Computed values

## 4H-SiC, Ta interstitial (Ta_i), 4H polytype, +3 charge state, free-carrier scattering neglected, directionally averaged
HSE06 (partly with r²SCAN force constants) + T-matrix and Boltzmann transport results
remark: the same calculation in r2SCAN missed its lab check on dopants that give free carriers; the defect's scattering is probably a little low; from a small supercell, whose images affect the defect strongly
lattice thermal conductivity κ_L (300 K, 1e17 defects/cm³): 462 W m-1 K-1
lattice thermal conductivity at room temperature for a defect concentration of 1 × 10¹⁸ cm⁻³: 408 W m-1 K-1
κ_L at room temperature with 1 × 10¹⁹ defects/cm³: 266 W m-1 K-1
300 K lattice thermal conductivity at a defect density of 1E20 cm-3: 101 W m-1 K-1

## α-Al2O3, Fe interstitial (Fe_i), defect conc. 1E20/cm³, zero charge, 2 unpaired e⁻, directional avg.
PBEsol (partly with r²SCAN force constants) + T-matrix and Boltzmann transport results
remark: the same calculation in r2SCAN missed its lab check; leaves out scattering by the defect's spin or reorientation; may not be converged in the phonon mesh
κ_L (300 K, massless defect, IFC perturbation only): 24.9 W m-1 K-1